First-principles data

Formula; Space group; Theory; ΔH_mix relative to V₂Al₃ (C2/m) and V₂Ga₃ (C2/m) [meV per atom]
V₂AlGa₂; P1, no. 1; PET-MAD-S 1.6 (machine-learned potential); -7.187